r2SCAN meta-GGA gives the P_{Sb}^{0} defect (next to 3 Al and 1 In) in Al5In2P4Sb3 (No. 8) (70-atom cell, from the pure elements) a formation enthalpy of -0.79 eV.
r2SCAN meta-GGA predicts that the Ge_{Mn}^{0} defect in Ge7Mn2Y3 (No. 10) (24-atom cell, from the pure elements) has a formation enthalpy of 1.62 eV.
r2SCAN meta-GGA predicts that the V_{Cd}^{0} defect (site 4 of 6) in Cd3SeTe2 (No. 8) (36-atom cell, from the pure elements) (remark: doubtful) has a formation enthalpy of 3.14 eV.
r2SCAN meta-GGA gives a neutral Ne interstitial in Hf4NbC4 (I4/m) (36-atom cell, from the pure elements) a formation enthalpy of 3.90 eV.
DFT-LDA gives the V_{Si}^{0} defect (site 1 of 8) in NiSi8Ti4Zr3 (No. 6) (32-atom cell, from the pure elements) (remark: doubtful: it includes the strain energy of another functional's geometry) a formation enthalpy of 3.27 eV.
SevenNet-l3i5 (machine-learned potential) predicts that the In_{Ag}^{0} defect (site 3 of 6) in Ag15InSn4 (No. 123) (40-atom cell, from the pure elements) has a formation enthalpy of 0.25 eV.
r2SCAN meta-GGA predicts that the V_{Al}^{0} defect in AlGaN3Sc (No. 186) (36-atom cell, from the pure elements) has a formation enthalpy of 7.87 eV.
PET-OMAD-S (machine-learned potential) gives the W_{Al}^{0} defect (next to 6 Al and 6 Ti) in Al2C2Ti3W (No. 156) (32-atom cell, from the pure elements) a formation enthalpy of 1.85 eV.
r2SCAN meta-GGA predicts that the V_{Pb}^{0} defect in a sheet of BaIPb (24-atom cell, from the pure elements) (remark: doubtful) has a formation enthalpy of 1.30 eV.
SevenNet-l3i5+D3(BJ) (machine-learned potential) gives a neutral O interstitial in Hf3TiS4Se4 (P-3m1) (36-atom cell, from the pure elements) a formation enthalpy of -2.17 eV.
SevenNet-0 (machine-learned potential) predicts that the V_{K}^{0} defect in C2IKN2 (No. 12) (24-atom cell, from the pure elements) has a formation enthalpy of 2.95 eV.
DFT (PBEsol) gives the Co_{i}^{0} defect in Co2F6Pb (No. 162) (27-atom cell, from the pure elements) (remark: doubtful: two programs disagree under PBEsol) a formation enthalpy of 3.09 eV.
r2SCAN+D3(BJ) gives the V_{Te}^{0} defect (site 2 of 4) in Hf2Se2Te4Zr (No. 156) (36-atom cell, from the pure elements) a formation enthalpy of 3.58 eV.
r2SCAN+D4 predicts that the V_{Zn}^{0} defect in CuF5Zn (No. 15) (28-atom cell, from the pure elements) (remark: not the ground state; doubtful: it includes the strain energy of another functional's geometry) has a formation enthalpy of 8.82 eV.
MACE-MPA-0 (machine-learned potential) gives the Ga_{i}^{0} defect in GaSr4Zn3 (No. 25) (32-atom cell, from the pure elements) (remark: doubtful: it relaxed to a cell whose proportions differ from the given one's by over 8%) a formation enthalpy of 0.32 eV.
r2SCAN meta-GGA predicts that the C_{N}^{0} defect (site 1 of 2) in Al2C3N3Zr8 (No. 164) (48-atom cell, from the pure elements) has a formation enthalpy of 1.43 eV.